First-principles data

Task: estimate the r2SCAN result for V substituting for Ti in Sr2HfTiO6 (C2/m) (1 in 4).
Answer: ΔE_sub 2.3 eV

Q: What does r2SCAN+D3(BJ)-ATM give for Ga5As4Sb (I-4) (remark: doubtful: it includes the strain energy of another functional's geometry)?
A: The formation energy per atom is -0.4 eV atom⁻¹.

Q: What does PBEsol give for the (001) surface of YNi4As2 (P42/mnm) (5.6 Å film)?
A: The calculated E_gap is 0.0 eV.

Task: estimate the PBEsol result for a neutral Zn monovacancy (V_Zn) in tetragonal Pt9Zn2In (P4/mmm, tetragonal) (24-atom cell).
Answer: average DOS within approximately ±0.4 eV of the Fermi level 0.789 states/eV per atom

Task: estimate the r2SCAN result for Bi at the Sn position (Bi_Sn) in monoclinic ordered ZnSn0.5Si0.5O3 (C2, monoclinic) (1 in 4).
Answer: unit-cell edge length a 10.26 Å, b lattice parameter 9.872 Å, c 5.662 Å, average distance from the dopant site to its 4 nearest neighbors 2.141 Å and ΔV_atom/V_atom 2.292 %

Q: What does PBEsol give for Li at the Mg position (Li_Mg) (4-fold site) in hexagonal Mg6YAg4 (P-6m2, hexagonal) (1 in 18)?
A: The average DOS within approximately ±0.4 eV of the Fermi level is 0.431 states/eV per atom.

Q: What does r2SCAN give for SrCuMnSe3 (P21/m)?
A: The formation energy per atom is -1.1 eV atom⁻¹.

Task: estimate the LDA result for a (110)-oriented cubic TiVCoAl surface (F-43m, cubic) (10.5 Å film).
Answer: maximum site-projected spin moment 1.738 μB

Task: estimate the r2SCAN result for a neutral Zn vacancy in YZrZn4 (F-43m) (24-atom cell).
Answer: average outward displacement of the defect's nearest neighbors -0.014 Å and maximum host-atom displacement Δr_max 0.097 Å

Task: estimate the PBEsol result for a (10-11)-oriented ilmenite-type NaMnCl3 surface (16.2 Å film).
Answer: specific surface energy 0.3 J m⁻²

Experimentally, undoped In2Ge2O7 (C2/m) has a band gap of 4.43 eV.
Task: estimate the DD-PBE0 result for Cu at the Ge position (Cu_Ge) in thortveitite-type In2Ge2O7 (C2/m, monoclinic) (1 in 6).
Answer: calculated largest gap near E_F 2.861 eV, calculated energy gap between occupied and unoccupied states 2.861 eV, total spin moment m_s of the cell 1 μB and maximum site-projected spin moment 0.366 μB

Q: What does PBEsol give for monoclinic Cu6Zn5Ge (P2/m, monoclinic)?
A: The frequency of the lowest Γ-point optical mode (negative values denote imaginary frequencies) is 82.19 cm-1.

Task: estimate the v2-sregTM result for In substituting for Ag in Ca5Ag2Cd (Fmmm) (1 in 8).
Answer: average DOS within approximately ±0.4 eV of the Fermi level 0.739 states/eV per atom

Task: estimate the MACE-MPA-0 (machine-learned potential) result for a (110)-oriented tetragonal RhCo4 surface (I4/mmm, tetragonal) (3.6 Å film).
Answer: specific surface energy 2.4 J m⁻²

Task: estimate the OFR2 result for orthorhombic ordered Sn2CdTe2.5S0.5 (Cmmm, orthorhombic).
Answer: average DOS within approximately ±0.4 eV of the Fermi level 0.179 states/eV per atom

Task: estimate the LDA result for the (101) surface of Fe2PtPdNi2 (P4/mmm) (5.1 Å film) (remark: doubtful: it includes the strain energy of another functional's geometry).
Answer: specific surface energy 2.7 J m⁻²

Q: What does HSE06 give for a neutral Hf monovacancy (V_Hf) (site 1 of 2) in triclinic Hf3Ta2NbC6 (P-1, triclinic) (24-atom cell)?
A: The average DOS within approximately ±0.4 eV of the Fermi level is 0.156 states/eV per atom.

Task: estimate the PBEsol+U result for a neutral O monovacancy (V_O) (site 2 of 3) in orthorhombic BaUO4 (Pbcm, orthorhombic) (24-atom cell).
Answer: total spin moment m_s of the cell 2 μB and maximum site-projected spin moment 0.775 μB

Task: estimate the r2SCAN result for a (110)-oriented tetragonal RuCo2Al3 surface (P4/mmm, tetragonal) (6.1 Å film) (remark: doubtful: the cells may be in different spin or electronic states, so their differences needn't come from the stated change).
Answer: specific surface energy 2.4 J m⁻²

Task: estimate the PBEsol result for Ag at the Pt position (Ag_Pt) (next to 4 Co, 4 Mn, 2 Ni and 2 Pt) in monoclinic Mn3Co2Pt2Ni5 (Pm, monoclinic) (1 in 4).
Answer: ΔE_sub 1.4 eV

Q: What does PBEsol give for a neutral I monovacancy (V_I) (site 1 of 2) in tetragonal Cs2NbClI5 (I4mm, tetragonal) (36-atom cell, from the pure elements)?
A: The E_f is 1.8 eV.

Q: What does HSE06 give for Zn at the Cd position (Zn_Cd) in rhombohedral CdB2GeO6 (R-3, rhombohedral) (1 in 4)?
A: The calculated largest gap near E_F is 5.588 eV and the calculated energy gap between occupied and unoccupied states is 5.588 eV.

Q: What does PBEsol give for tetragonal ordered SrCuSc0.75Al0.25N (I4mm, tetragonal)?
A: The calculated E_gap is 0.0 eV.

Q: What does MACE-MPA-0+D3(BJ) (machine-learned potential) give for Se at the Ti position (Se_Ti) in half-Heusler TiPtGe (1 in 8)?
A: The ΔE_sub is 2.5 eV.